Crystal & Case & Theory & Remark & Isotropic ¹¹⁹Sn hyperfine coupling a [MHz] & Axial ¹¹⁹Sn hyperfine coupling b (A∥ = a + 2b) [MHz] \\
\hline
rutile SnO$_{2}$ & Cr substituting for Sn ($\mathrm{Cr_{Sn}}$), charge +2, spin 1, about C2v symmetry, nucleus: Sn with 6 O at 2.05 to 2.13 Å, 3.16 Å from the atom with the most spin, mean of 2 alike & r2SCAN on HSE06 geometries & the isotropic part lacks core polarization & -291 & -6.29 \\